Simulation summary

r2SCAN on r2SCAN+rVV10 geometries run on Mo(110) surface with a 1/2 ML (2×1) oxygen overlayer in threefold sites, C atom (bonded to 3 H and N; one of 8 alike) of intact adsorbed Hf(NMe2)4, coverage = 0.89/nm2 (remark: partly dissociated, with a bond stretched by over 18%; at best metastable, as a reacted form is lower; the hole is probably overscreened in this small cell; a charge-transfer final state, so the main line may lie higher) finished: final-state Bader charge of C, including the core-hole charge = -0.79 e, Bader electron gain ΔN of the adsorbate in response to core ionization (overestimates the transferred charge) = 0.54
transition-state theory on r2SCAN+rVV10 (no better than guessing on published processes) run on clean ruthenium (0001) versus OH-terminated amorphous TiO2 (4.1 OH/nm²), initial uptake of tricarbonyl(trimethylenemethane)ruthenium after the inhibitor acetylacetone (enol) (100 Pa; a layer with a one-molecule gap in each cell wherever it stays), p_precursor = 10 Pa (remark: this method missed its lab check on sticking probabilities; first steps on ideal surfaces, not a film's selectivity; one patch of a glass that a learned potential made; the limits are for a further step that takes 1 s or no time; this approach missed its lab check on selectivity; uptake on Ru(0001) is rough) finished: lower estimate of log10 of the relative uptake rate, Ru(0001) vs. TiO2, at T = 150 °C = 9.5, log10(uptake rate on Ru(0001) / uptake rate on TiO2) at 150 °C, upper limit = 13.3
PBEsol on r2SCAN geometries run on Cu [Fm-3m, #225], substitutional Cd solute on the Cu site at a coherent (111) twin boundary (remark: not checked against measurements) finished: E_seg at the site nearest the fault plane, negative for binding = -0.029 eV
DFT (r2SCAN) run on amorphous In-Ga-Zn-O (In:Ga:Zn = 2:1:1), O atom (bonded to 2 In and 1 Ga; 3.18 Å from the defect) at an O vacancy holding one H (charge -1; as H on metal; the missing O was bonded to 1 In, 1 Ga and 1 Zn; nearest metals In at 2.2 Å, In at 2.6 Å, Ga at 3.3 Å, Zn at 3.6 Å and Ga at 3.8 Å) (remark: such values missed their lab check; a learned potential made the glass; it may ionize in a larger cell; metals trap two of the electrons, and in HSE06 such forms are almost never as stable as charge +1; includes a lasting rearrangement of the glass) finished: nuclear quadrupole coupling constant C_Q of ¹⁷O = 4.59 MHz, EFG asymmetry parameter η = 0.60